First-principles data

Calculations on kyawthuite (BiSbO₄) (space group C2/c) with r²SCAN+rVV10 yield a D_calc of 8.48 g cm⁻³, an E_hull (compound itself excluded from the hull) of -81 meV atom⁻¹ and a cohesive energy of the solid of 4.38 eV atom⁻¹.